When a Ga atom (bonded to 4 O at 1.80 to 1.88 Å) (the lower in coupling of 2 such) in amorphous Ga-Zn-O with Ga:Zn = 5:1 (defect-free, melt-quenched sample 4) is calculated with LAK on r²SCAN geometries (remark: such values missed their lab check; a learned potential made the glass), the quadrupole coupling C_Q of ⁷¹Ga is 13.5 MHz.
When a zero-bias junction of FE HfO<sub>2</sub>(001) (Pca2_1) with Ti-terminated TiN(111) on both sides (8 cation planes thick, rock-salt TiN strained to fit the film, abrupt single-domain model, polarization counted from cubic fluorite, with 1 O removed for each outermost cation at its top interface, polarized away from the top interface) is calculated with PBEsol on r²SCAN+rVV10 geometries (remark: the same calculation in HSE06 missed its lab check), the electron barrier (interface that the polarization points away from) is 1.12 eV, the electron barrier (interface that the polarization points toward) is 1.13 eV, the hole barrier (interface that the polarization points away from) is 3.26 eV and the hole barrier (interface that the polarization points toward) is 3.25 eV.
We ran PBEsol ΔSCF on r²SCAN+rVV10 geometries on an O atom (in O2Ru; bonded to Ru) of reacted RuO4 (split into ClO2Ru (with Cl from the slab, on Si) and 2 × O (on Si)) on Si(111), with one Cl on each top Si atom (coverage 0.87 per nm²) (remark: its lab check passed, but had no case like this; other products may be lower; less sure, as electrons probably drifted into a level that the hole pulls down) and found that its core-level O 1s binding energy (from the vacuum level of the adsorbate-free surface, calibrated to one measured line) is 537.10 eV.
When interstitial Cu in stibnite Sb2S3 (space group Pnma) is calculated with G0W0@r²SCAN + r²SCAN+rVV10 relaxation energies (remark: a lower state may be missing; less sure for a partly filled d or f shell; not converged with the cell's size; not checked against measurements), the transition level above valence band (+1/-1) is 1.46 eV.
We ran rev-vdW-DF2 on monolayer HfS2 on a polar monolayer of CuInP2Se6 (√3×√3 on 1×1 cells, rotated by 30°, the polar layer strained to fit, the polar layer's dipole towards HfS2, which lies on its side with the Cu) (remark: not checked against measurements; rough, as the gap is nearly or fully closed; sensitive to the choice of valence shells) and found that its interlayer binding energy is 19.60 meV/Å² and its interlayer spacing between the facing atomic planes is 3.090 Å.
When the complex formed by interstitial H and La replacing Zr (H<sub>i</sub>–La<sub>Zr</sub>) in zircon (ZrSiO<sub>4</sub>) (charge -1, spin 1/2, about C1 symmetry, nucleus: O with 1 Si at 1.60 Å and 2 Zr at 2.15 to 2.20 Å, 2.15 Å from the atom with the most spin) is calculated with DD-PBE0 on HSE06 geometries (remark: this charge is never the stable one; the sign means little, as η is near 1), the quadrupole coupling eQVzz/h of ¹⁷O is -2.73 MHz.
When the etch step (*N)2SnF2 + HF(g) + H2O(g) → (*N)SnF3···*NH + H2O(g) (HF adding across the Sn-N back bond, with H2O as the proton's relay; once the site has reacted with 1 HF; Sn in place of the reacting Si atom; the site also has a dative bond to *NH2) on β-Si3N4(0001) with 6.0 NH2 and 6.0 NH per nm² (1.50 nm² cell) is calculated with RPBE//r²SCAN+rVV10 (remark: r2SCAN+rVV10 missed its lab check on barriers; a proton is already shared or passed in the adsorbed state), the activation barrier (from the adsorbed state) is 0.95 eV.
When an O atom (neighbours Ga at 1.90 Å (which has 4 O), Ga at 1.93 Å (4 O), Ga at 1.98 Å (5 O); 2.38 Å from the defect) at an O vacancy (charge 0; the missing O was bonded to 3 Ga; nearest metals Ga at 1.5 Å, Ga at 1.6 Å, Ga at 2.4 Å, In at 3.4 Å and Ga at 3.4 Å) in amorphous In-Ga-O with In:Ga = 1:1 is calculated with r²SCAN with half a core hole (remark: such values missed their lab check; a learned potential made the glass), the shift of the onset of the O K-edge absorption (relative to the same atom without the defect) is -0.50 eV and the shift of the centroid of the O K-edge absorption (relative to the same atom without the defect) is -0.30 eV.
We ran LAK on r²SCAN geometries on an O atom (bonded to 2 Ga and 1 Zn at 1.83 to 1.90 Å) (the higher in coupling of 2 such) in amorphous Ga-Zn oxide (Ga:Zn = 1:1) (defect-free, quenched sample 8) (remark: such values missed their lab check; a learned potential made the glass) and found that its quadrupole coupling C_Q of ¹⁷O is 5.47 MHz.
When an additional antimony atom in the amorphous AlN matrix (q = 0, average of the lowest-energy sites of the cells) is calculated with r2SCAN (remark: not checked against measurements; a learned potential made the glass; charge or spin leaves the guest in some cells; the glass settled further in some cells), the solution energy (against bulk Sb) is 3.27 eV and the solution energy (against a free Sb atom) is 0.72 eV.
We ran PBEsol on adsorbed atomic O on the (111) surface of Al (space group Fm-3m) (unreconstructed, with the B step (close-packed, with a triangular microfacet), on the vicinal (332) surface with terraces 13.1 Å wide, one O per 8.5 Å of step, with O at the step, in an fcc hollow, bonded to 2 Al of the terrace and 1 Al of the step's foot) and found that its height above the unrelaxed step edge is -1.51 Å, its offset from the unrelaxed step edge towards the lower terrace is 2.61 Å and its shortest O-Al distance is 1.83 Å.
We ran r2SCAN on polar orthorhombic Hf<sub>0.75</sub>Zr<sub>0.25</sub>O<sub>2</sub> (space group 29) with a cation-site Ge fraction of 6.25% (σ = 0, single SQS configuration, Hf<sub>23</sub>Zr<sub>7</sub>Ge<sub>2</sub>O<sub>64</sub>) (remark: not checked against measurements) and found that its mean optical permittivity is 4.73.